Calculated properties

compound & space group & method & result \\
\hline
Pt3In2Sn & P6/mmm & r2SCAN meta-GGA & E_form -0.48 eV atom⁻¹ \\
cubic Sc6Zn2N & Fm-3m & r2SCAN meta-GGA & ρ_calc 4.04 g/cm³; decomposition energy ΔE_d (compound minus competing phases) 70 meV/atom; atomization energy per atom 4.19 eV atom⁻¹; D(E_F) 0.70 per eV per atom \\
MgBr2(0001) on a LaSeF(0001) substrate & - & r²SCAN+rVV10 & work of interfacial separation 0.146 J m⁻²; shortest film–substrate distance 2.88 Å; interface dipole Δ -0.0751 eV \\
cubic TaRu4Al3 & Im-3m & r2SCAN meta-GGA & ρ_calc 9.95 g/cm³; decomposition energy ΔE_d (compound minus competing phases) 27 meV/atom; atomization energy per atom 6.24 eV atom⁻¹; D(E_F) 0.47 per eV per atom \\